Computed values

With r2SCAN meta-GGA, we obtain for hexagonal PdTe an enthalpy of formation of -0.35 eV atom⁻¹. In the lab, it shows a formation enthalpy of -37.7 kJ/mol (kotulskite, 298.15 K).
Calculations on SnHgMg (space group F-43m) with r2SCAN+rVV10 yield an enthalpy of formation of -0.02 eV atom⁻¹.
Calculations on ThReCo (space group Imma) with r2SCAN meta-GGA yield an enthalpy of formation of -0.07 eV atom⁻¹.
With DFT (PBEsol), we obtain for Rh4SrB4 (space group Cmmm) an enthalpy of formation of -0.36 eV atom⁻¹.
With r2SCAN meta-GGA, we obtain for 2H-TaLiS2 an enthalpy of formation of -1.45 eV atom⁻¹.
With SCAN, we obtain for α-VSr2O4 (space group I4/mmm) an enthalpy of formation of -3.06 eV atom⁻¹.
Calculations on Li2B (space group Cmcm) with rev-vdW-DF2 yield an enthalpy of formation of -0.07 eV atom⁻¹.
With r2SCAN+rVV10, we obtain for rhombohedral Sn2K2O3 (space group R-3m) an enthalpy of formation of -1.63 eV atom⁻¹.